First-principles data

| Compound | Symmetry | Case | Theory | DFT energy gap at the PBEsol level [eV] |
|---|---|---|---|---|
| Ba2Mg17 | R-3m | compare: elements | PBEsol | 0.00 |
| K₃Ta(O₂)₄ | I4̄2m, No. 121 | compare: mixture | PBEsol | 3.27 |